DFT results

| Crystal | Symmetry | Method | Result |
|---|---|---|---|
| Cs2TlF4 | I4/mmm | r2SCAN meta-GGA | DOS at E_F with SOC 0.16 per eV per atom |
| TaVSi4 | P2 | r2SCAN meta-GGA | DOS at E_F with SOC 0.41 per eV per atom; E_coh (SOC) 5.56 eV atom⁻¹ |
| SrNi5Sb2 | Immm | r2SCAN meta-GGA | DOS at E_F with SOC 0.87 per eV per atom |
| Hf4SnSiC2 | P-6m2 | r2SCAN meta-GGA | DOS at E_F with SOC 0.29 per eV per atom |
| CaPtSn4 | P21/m | r2SCAN meta-GGA | DOS at E_F with SOC 0.38 per eV per atom |
| Pd6Au3Zn | P21/m | r2SCAN meta-GGA | DOS at E_F with SOC 0.67 per eV per atom |
| W9CoAl3C3 | P63/mmc | r2SCAN meta-GGA | DOS at E_F with SOC 0.44 per eV per atom; E_coh (SOC) 6.75 eV atom⁻¹ |
| Sc2IrSi | Amm2 | r2SCAN meta-GGA | DOS at E_F with SOC 0.62 per eV per atom; E_coh (SOC) 5.68 eV atom⁻¹ |
| Y5Ga2Sn | I4/mcm | r2SCAN meta-GGA | DOS at E_F with SOC 0.62 per eV per atom |
| FeIrSe4 | P21/c | r2SCAN meta-GGA | DOS at E_F with SOC 0.17 per eV per atom |
| ZnSb2Te | R3m | r²SCAN+rVV10 | DOS at E_F with SOC 0.008 per eV per atom |
| Na4InNp3S8 | R-3m | r2SCAN meta-GGA | DOS at E_F with SOC 0.23 per eV per atom |
| Pd9GaSn2 | P4/mmm | r2SCAN meta-GGA | DOS at E_F with SOC 0.62 per eV per atom |
| Zr3Rh4Sn | Pm | r2SCAN meta-GGA | DOS at E_F with SOC 0.52 per eV per atom |
| Y4RuBi | C2/c | r2SCAN meta-GGA | DOS at E_F with SOC 0.78 per eV per atom |
| Ta3VMoSe10 | R3m | r²SCAN+rVV10 | DOS at E_F with SOC 0.48 per eV per atom |